Simulation summary

Cl adatom on Mo(321) precovered with 23.4 B atoms per nm², A = 1.11 nm²
functional: rev-vdW-DF2
remark: the surface itself rearranges; the layer rearranges into a lower form than its reference
shortest bond from adsorbate Cl to surface B: 1.76 Å